DFT results

| crystal | functional | remark | thermochemical threshold at 0 K [eV] |
|---|---|---|---|
| gas-phase dissociative electron attachment e⁻ + AlCl(NMe2)2 → AlCl(NMe2) + NMe2⁻ | B2GP-PLYP-D3(BJ)//ωB97X-D3(BJ) | not checked against measurements | 3.43 |
| gas-phase ion-pair formation e⁻ + MoCpCl(CO) → MoCp(CO)⁺ + Cl⁻ + e⁻ | r2SCAN-D4//ωB97X-D3(BJ) | not checked against measurements | 7.52 |
| electron-induced dipolar dissociation of gaseous SeCl(NH2) into Cl⁻ and Se(NH2)⁺ | B2GP-PLYP-D3(BJ)//ωB97X-D3(BJ) | not checked against measurements | 7.53 |
| Hf(NH3) + F⁺ + 2e⁻ channel in the electron ionization of gas-phase HfF(NH3) | CCSD(T)//ωB97X-D3(BJ) | not checked against measurements | 24.55 |